Calculated properties

crystal & system & functional & remark & result \\
\hline
hexagonal La2O3 & V_{O}-Si_{La}, charge +2, spin 1/2, on the O site with 6 La at a mean 2.73 Å, about Cs symmetry, nucleus: La with 6 O at 2.35 to 2.71 Å, with the most spin & r²SCAN on HSE06 geometries & - & ∫(ρ↑ − ρ↓) dV over the atom's Voronoi cell 0.197 electrons \\
amorphous Ga-Zn-O with Ga:Zn = 1:5 & O atom (neighbours Ga at 1.84 Å (which has 4 O), Zn at 1.90 Å (4 O), Zn at 1.96 Å (4 O); 3.99 Å from the defect) at an O vacancy holding two H (charge 0; as two H on metals; the missing O was bonded to 4 Zn; nearest metals Zn at 1.6 Å, Zn at 2.1 Å, Zn at 2.1 Å, Zn at 2.7 Å and Zn at 3.5 Å) & HSE06 ΔSCF on r²SCAN geometries & not checked against measurements; a learned potential made the glass; includes a lasting rearrangement of the glass & core-electron binding energy shift ΔCEBE of O 1s from the O mean in the defect-free film 0.11 eV \\
otherwise H-covered Si(110) & band of the symmetric B-Cl stretch of Cl bonded to B (mixed with the Si-B stretch of B bonded to two Cl and Si; the higher in wavenumber of 2 such; one mode per cell) at the reacting site after the step BCl3(g) → BCl2* + Cl* (at two bonded surface atoms (bare Si and bare Si)), 1.3 nm² cell & GGA-PBEsol & the product may have lower forms & d_avg of the bonds involved in the stretching mode 1.748 Å \\
a-In–Ga–Zn–O with cation ratio In:Ga:Zn = 5:1:6 & O atom (bonded to 2 In and 1 Zn; to 2 In and 2 Zn without the defect; 3.97 Å from the defect) at interstitial H (charge -1; as a hydroxyl; nearest metals Zn at 2.3 Å, In at 2.5 Å, Ga at 2.8 Å, In at 3.0 Å and Zn at 3.2 Å) & LAK on r²SCAN geometries & such values missed their lab check; a learned potential made the glass; it may ionize in a larger cell; metals trap two of the electrons, and in HSE06 such forms are almost never as stable as charge +1; includes a lasting rearrangement of the glass & C_Q(¹⁷O) 3.87 MHz \\
H/Si0.5Ge0.5(100)-(2×1) at a coverage of one H on each dimer atom & etch step (*Ge)SiH3 + *Ge-H → *Ge + *Ge + SiH4(g) (SiH4 leaving, with a neighbour's H; once the site has reacted with 2 H2), scission of the 2.39 Å bond at the Si with starting bonds Si-H 1.48, 1.48, 1.49 Å and Si-Ge 2.39 Å, in-plane cell area 1.22 nm² & r²SCAN+rVV10 & its k-points omit Γ, so the gap may be too wide; one random arrangement of the alloy & vacuum-referenced highest occupied eigenvalue of the slab prior to the step -5.09 eV; slab LUMO energy vs. vacuum before the reaction step -3.33 eV \\
α-cristobalite SiO2(101) with 4.9 single silanols per nm² & reaction O-Si(NCO)3* + NH3 → O-Si(NCO)2(NH2)* + HNCO (co-reactant's ligand exchange; following O-H* + Si(NCO)4 → O-Si(NCO)3* + HNCO; the grafted Si is bonded to one O of the surface), 1.63 nm² cell & RPBE//r²SCAN+rVV10 & not checked against measurements; other bonds change too; the reference surface relaxed to a lower form & reaction energy after byproduct desorption, relative to the separated reactants 0.20 eV; reaction energy from isolated reactants to adsorbed products (before desorption) 0.01 eV; desorption energy of the gas-phase product 0.19 eV \\
the gas-phase protolysis Nb(CH3)3Cl2 + HCOOH → Nb(HCOO)(CH3)3Cl + HCl & - & PW6B95-D3(BJ)//ωB97X-D3(BJ) & the same calculation in ωB97M-V missed its lab check on transition metals' reaction enthalpies & reaction enthalpy ΔHr (298 K) 16.0 kJ mol⁻¹ \\
isolated Ni adatom at a close-packed step edge of Nb(110) & - & transition-state theory on PBEsol & the same calculation in r2SCAN+rVV10 missed its lab check on barriers & step-edge diffusion hop rate per path along the lower side of the step at 25 °C 97000 s⁻¹; step-edge diffusion hop rate per path along the lower side of the step at 100 °C 3.1e+06 s⁻¹; step-edge diffusion hop rate per path along the lower side of the step at 250 °C 1.6e+08 s⁻¹; step-edge diffusion hop rate per path along the lower side of the step at 400 °C 1.4e+09 s⁻¹ \\